F migration at Ir(111) (toward the bulk), F at 1.7 atoms/nm², initial state the most stable surface site, final state the most stable site 2.15–4.3 Å beneath the surface
functional: rev-vdW-DF2
remark: not checked against measurements; the saddle leads to a state with a displaced host atom
overall energy barrier without zero-point correction: 6.90 eV
ZPE correction to the activation energy: 0.01 eV

a-InGaZnO₄ obtained at a quenching rate of 3 K ps⁻¹, Ga atom (bonded to 4 O; 3.40 Å from the defect) at an O vacancy (charge +2; the missing O was bonded to 1 In and 1 Ga; nearest metals In at 2.3 Å, Zn at 2.9 Å, Ga at 3.1 Å, In at 3.2 Å and In at 3.3 Å)
functional: HSE06 on r²SCAN geometries
remark: such values missed their lab check; a learned potential made the glass; includes a lasting rearrangement of the glass
⁷¹Ga quadrupole coupling constant (C_Q): 17.9 MHz

amorphous In-Ga-O with In:Ga = 1:5, Ga atom (bonded to 5 O; 3.76 Å from the defect) at an O vacancy (charge +2; the missing O was bonded to 3 Ga; nearest metals Ga at 2.2 Å, Ga at 2.3 Å, Ga at 2.3 Å, Ga at 3.4 Å and In at 3.4 Å)
functional: r2SCAN
remark: such values missed their lab check; a learned potential made the glass; the sign means little, as η is near 1
⁷¹Ga quadrupole coupling constant (C_Q): -15.3 MHz
electric-field-gradient (EFG) asymmetry η: 0.92

fluorine-terminated m-ZrO₂(1̄11) with a F surface density of 18.0 nm⁻², reaction Zr(SCH3)* + F* + CH3SH(g) → Zr(SCH3)2* + HF(g) at a top Zr atom (originally bonded to 6 F; already out on the surface, 6.4 Å from its lattice site), restructured surface, 1.33 nm² supercell
functional: r²SCAN+rVV10
remark: not checked against measurements; a state may be metastable; includes a rearrangement of the surface; the surface has many rebuilt forms, and lower ones may exist; the surface is metastable, as it has a lower form
reaction energy of the ligand's uptake: 0.10 eV